Simulation summary

crystal; symmetry; system; method; result
YCuP(110) surface; I4_1md; 6.9 Å thick; LDA; E_vac − EF 3.68 eV
Bi2Sb2Te3(11-20) surface; R-3m; 4.4 Å thick; r²SCAN; specific surface energy 0.27 J m-2
bismuth indate(001) surface; Pnma; 5.6 Å thick; r²SCAN+rVV10; E_vac − E_CBM 2.79 eV
Ti2InS; R3m; sulfur-site boron, sublattice concentration 1/7; HSE06; D(E) averaged from about 0.4 eV below to about 0.4 eV above EF 0.488 states/eV per atom
Pd3Sb2S2; I213; neutral S vacancy, 28-atom cell, from the pure elements; PET-OMAD-S (machine-learned potential); energy of formation 1.14 eV
TaNbWMo; F-43m; neutral tantalum vacancy, pure-element reservoirs, 32-atom supercell; PBEsol; energy of formation 5.04 eV
NbAu2; P6/mmm; gold-site zirconium, Zr doping level: 5.56%; HSE06; D(E) averaged from about 0.4 eV below to about 0.4 eV above EF 0.472 states/eV per atom
Ni3In; Pm-3m; -; rev-vdW-DF2+SOC; "D(E) averaged from about 0.4 eV below to about 0.4 eV above EF 1.156 states/eV per atom; maximum local spin moment 0.236 Bohr magnetons; maximum absolute local orbital moment 0.018 Bohr magnetons"